DFT results

## interstitial Mo in amorphous TiSi2O6, charge state q = 0, arithmetic mean over cells
r2SCAN results
remark: a learned potential made the glass; charge or spin leaves the guest in some cells; an electronic state is unsure
Bader charge of molybdenum (Mo) at the saddle point of the diffusion hop: 1.11 e
total spin moment at the transition state (TS) of the hop: 2 μB
nearest-neighbor distance of Mo at the transition state of migration: 1.98 Å
saddle-point strain energy of the amorphous network during migration: 3.67 eV

## molybdenite (moly disulfide) in P6_3/mmc, C–Se complex (C_S–Se_S), 2H, expt. lattice, 0 charge state
r2SCAN results
average partial charge from Bader analysis of 3 molybdenum atoms 1.9 Å away from the defect center: 1.28 e
average partial charge from Bader analysis of 6 sulfur atoms 3.4 Å away from the defect center: -0.65 e
average partial charge from Bader analysis of 3 molybdenum atoms 3.7 Å away from the defect center: 1.26 e
average partial charge from Bader analysis of 5 sulfur atoms 3.7 Å away from the defect center: -0.63 e

## p(2×1)-O/Mo(110) (0.5 ML, threefold hollow), surface Mo atom (bonded to 2 O and 10 Mo, and to F of the adsorbate; 1.1 Å below the adsorbate-free surface's top heavy atom) beside reacted ClF3 (split into Cl (on Mo) and 3 × F (on Mo)), surface coverage 0.89 nm⁻²
r²SCAN on r²SCAN+rVV10 geometries results
remark: other products may be lower
Mo Bader charge (ground state): 0.81 e
Bader charge on core-ionised Mo, counting the hole's positive charge: 0.35 e

## Au (gold) in Fm-3m, vacancy-mediated migration of Mo, Au-site substitutional–vacancy pair, vacancy also on the Au site
r2SCAN results
Bader charge on Mo in the most stable configuration: 1.10 e
magnetic moment of the molybdenum atom in the minimum-energy configuration: 2.44 μB
relaxation volume in the lowest-energy state: -6.3 Å^3
nearest molybdenum-gold separation in the lowest-energy state: 2.87 Å